| formula | symmetry | experiment | theory | result |
|---|---|---|---|---|
| SrLa3Al2 | Pmc21 | - | DFT-r2SCAN | hyperbolic spectral bandwidth Δ(ħω) 0.00 eV; average interband contribution to Im(ε) in the 800–2500 nm range 37 |
| CH7F5N4Zr | Pnma, orthorhombic | - | r²SCAN+rVV10 | minimum N–H interatomic distance 1.01 angstrom; minimum C–N interatomic distance 1.33 angstrom; minimum H–F interatomic distance 1.84 angstrom; minimum Zr–F interatomic distance 1.97 angstrom |
| Ag3GaLa4 | P4/mmm, tetragonal | - | DFT-r2SCAN | μ0M 0.015 T; Fermi-level spin polarization 11 % |
| AuBa2Sr2 | P4/mmm, tetragonal | - | DFT-r2SCAN | bare intraband plasma frequency ħω_p 2.40 eV; first (lowest) plasmon energy 3.95 eV; above-plasmon transparency window width 0.09 eV; −ε′/ε″ (633 nm) 0.80; solar absorptance of an opaque sample 40 %; visible light transmittance of a 10 nm film 53 % |
| ZrFe2SiC | Cmcm | - | DFT-r2SCAN | logarithmic volume derivative of the magnetic moment 1.81; K 177 GPa |
| Bi3In3Sr2 | Pmmm, orthorhombic | - | r²SCAN+rVV10 | avg. Bader charge (Sr) 1.32 e; avg. Bader charge (In) -0.19 e; avg. Bader charge (Bi) -0.69 e |
| HfInSc14 | P4/mmm, tetragonal | - | DFT-r2SCAN | n(Sc 3d) per atom summed over filled states 1.8; occupied Sc 3d band center relative to the Fermi level -0.86 eV; n(Hf 5d) per atom summed over filled states 3.1; occupied Hf 5d band center relative to the Fermi level -0.99 eV; n(In 5s) per atom summed over filled states 1.3; occupied In 5s band center relative to the Fermi level -5.83 eV |
| Pt2Au3 | R-3m | - | DFT-r2SCAN | elastic stiffness constant C11 273 GPa; elastic stiffness constant C12 165 GPa; elastic stiffness constant C13 156 GPa; elastic stiffness constant C33 243 GPa; elastic stiffness constant C44 21.2 GPa; elastic stiffness constant C14 -9.0 GPa |
| CrGa3Ge2Y3 | P-62m, hexagonal | - | DFT-r2SCAN | ρλ along the worst axis 43.1 ×10⁻¹⁶ Ω m² |
| AtCl5V2 | Pm, monoclinic | - | DFT-HSE06 | calculated Eg (direct) 2.06 eV |
| CuInS3Zr | P2_1/m, monoclinic | - | DFT-r2SCAN | n(Cu 3d) per atom summed over filled states 9.7; normalized first moment of the occupied Cu 3d projected density of states about the VBM -2.48 eV; n(In 5s) per atom summed over filled states 1.8; normalized first moment of the occupied In 5s projected density of states about the VBM -3.22 eV; n(In 5p) per atom summed over filled states 0.9; n(Zr 4d) per atom summed over filled states 2.7 |
| La2Ir2Al | C2/c | - | DFT-r2SCAN | mean atomic volume 22 Å³ per atom |
| ordered LaPd2In0.5Ga1.5 | P-4m2, tetragonal | - | DFT-r2SCAN | minimum Pd–Ga interatomic distance 2.48 angstrom; minimum Pd–In interatomic distance 2.67 angstrom; minimum La–Pd interatomic distance 3.34 angstrom |
| NiPt4Rh4 | I4/mmm, tetragonal | - | DFT-r2SCAN | mean atomic volume 14 Å³ per atom |
| C11H13Br2N3Ni | P-1, triclinic | - | r²SCAN+rVV10 | n(N 2p) per atom summed over filled states 3.3; normalized first moment of the occupied N 2p projected density of states about the VBM -5.36 eV; n(H 1s) per atom summed over filled states 0.7; normalized first moment of the occupied H 1s projected density of states about the VBM -5.59 eV; n(Ni 3d) per atom summed over filled states 8.3; normalized first moment of the occupied Ni 3d projected density of states about the VBM -1.98 eV |
| Rb2Fe4O7 | P-31m | - | r²SCAN+U | energy separation to the next valence band of the same spin 0.61 eV |
| CaFe4Sb12 skutterudite | - | - | DFT-r2SCAN | electric field gradient (EFG) Vzz at calcium nuclei 0.00 ×10²¹ V/m²; electric field gradient (EFG) Vzz at iron nuclei 5.12 ×10²¹ V/m²; quadrupole asymmetry parameter for iron 0.00; electric field gradient (EFG) Vzz at antimony nuclei -18.0 ×10²¹ V/m²; quadrupole asymmetry parameter for antimony 0.42; Sb quadrupolar coupling constant CQ (absolute value) 237 MHz |
| Sr2Fe2O5 | Ima2 | Néel temperature = 700 K | DFT-r2SCAN | TN 669 K; mean-field transition temperature TMF 1020 K; TCW -1020 K; energy span of the magnon dispersion 117 meV; maximum magnon propagation speed 40 km/s; slowest magnon speed 32 km/s |
| La4Al3Si | Pmm2 | - | DFT-r2SCAN | elastic stiffness constant C44 26.8 GPa; elastic stiffness constant C55 14.1 GPa; elastic stiffness constant C66 50.0 GPa |
| AgO5PTi | C2/c, monoclinic | - | DFT-r2SCAN | electric field gradient (EFG) Vzz at phosphorus nuclei 0.58 ×10²¹ V/m²; quadrupole asymmetry parameter for phosphorus 0.99 |
| O9PuRb2Si3 | P6_3/m, hexagonal | - | r²SCAN+U | n(Si 3p) per atom summed over filled states 0.9; normalized first moment of the occupied Si 3p projected density of states about the VBM -4.84 eV; n(O 2p) per atom summed over filled states 5.1; normalized first moment of the occupied O 2p projected density of states about the VBM -3.04 eV |
| huntite-type B4Cr3O12Y | - | - | r²SCAN+U | E above hull 14 meV/atom; mass per unit volume 4.11 g cm⁻³ |
| HfNiZn5 | P4/mmm, tetragonal | - | DFT-r2SCAN | lightness in the CIE L*a*b* color space 78; a* value -4; b* value 3; C* (CIELAB color) 5 |
| C5H14AsNO4 | P2_1, monoclinic | - | r²SCAN+rVV10 shifted to the HSE06 gap | long-wavelength refractive index 1.58; electronic part of the relative permittivity (εel) 2.50; index of refraction n for 589 nm light 1.59; birefringence Δn at long wavelengths 0.027; Δn(589 nm) 0.028; Abbe number 68 |